Simulation summary

According to r²SCAN, Mo3Eu2O12 (space group C2/c) has an average Bader volume of Eu of 14.7 Å³, an average Bader volume of Mo of 9.8 Å³ and an average Bader volume of O of 14.6 Å³.